First-principles data

O on P's site next to O on P's site in zinc-blende GaP in F-43m (charge +2, atom: P with 4 Ga at 2.35 to 2.43 Å, 3.7 Å from the defect) was studied in r2SCAN ΔSCF (remark: such values missed their lab check, which had only other elements; one k-point can split like atoms by about 0.3 eV), where its change in phosphorus 2p binding energy from its perfect-crystal value equals 0.59 eV, its initial-state term of ΔEB(P 2p) (defective minus perfect crystal) equals 0.63 eV and its final-state term of the P 2p CLS (referenced to the defect-free bulk) equals -0.04 eV.

A sulfur–phosphorus defect pair (S_Ge–P_Ge) in diamond-cubic germanium (at the measured lattice, charge +1, atom: P with 3 Ge at 2.34 to 2.35 Å, part of the defect) was studied in PBEsol ΔSCF on r2SCAN geometries (remark: such values missed their lab check, which had only other elements; one k-point can split like atoms by about 0.3 eV; less sure, as charge may have moved towards the hole), where its P 2p binding energy minus that of phosphorus substituting for germanium in charge state +1 equals -1.02 eV.

Al on Si's site next to P on Si's site in ZrSiO4 in I41/amd (charge 0, atom: P with 4 O at 1.54 Å, part of the defect) was studied in HSE06 ΔSCF on r2SCAN geometries (remark: such values missed their lab check, which had only other elements), where its P 2p binding energy minus that of phosphorus substituting for silicon in charge state +1 equals -0.28 eV.

A phosphorus–beryllium defect pair (P_C–Be_Si) in 4H-silicon carbide (4H polytype, charge -1, on the Si site with 4 C at 1.89 to 1.90 Å and the C site with 4 Si at 1.89 Å, atom: P with 1 Be at 2.05 Å and 3 Si at 2.14 Å, part of the defect) was studied in HSE06 ΔSCF on r2SCAN geometries (remark: such values missed their lab check, which had only other elements), where its P 2p binding energy minus that of phosphorus substituting for silicon in charge state +1 equals -4.57 eV.